Computed values

crystal & case & method & result \\
\hline
AlTa3C2 MAX phase & indium dopant on a tantalum site (InTa) (3-fold site), 1 in 24 & DFT (PBEsol) & density of states N(E) averaged over approximately EF ± 0.4 eV 0.260 states/eV per atom \\
GaIn3Se3S & atomically thin sheet & DFT (PBEsol) & E_vac − E_CBM 4.4 eV \\